Simulation summary

When Ti6SnTe (Pm-3) is calculated with r2SCAN+rVV10, the energy of formation is -0.39 eV per atom.